## 4H-SiC, Si_C-H_i pair, cubic-like C lattice site (k), N↑ − N↓ = 1 at charge 0 and 0 at charge -1 (moments in μB), local-minimum but not lowest-energy structure at charge 0
HSE06 + one-dimensional multiphonon theory results
remark: one charge is never the lowest (negative U); other routes probably dominate; such values missed their lab check badly, and real capture can be far faster
direct multiphonon capture cross-section at 150 K (hole capture at charge -1): 1.5e-20 cm²
direct multiphonon capture cross-section at 450 K (hole capture at charge -1): 1.7e-20 cm²
direct multiphonon capture coefficient at 300 K (hole capture at charge -1): 1.1e-13 cm³/s
activation energy of the capture cross-section near 300 K (hole capture at charge -1): 0.01 eV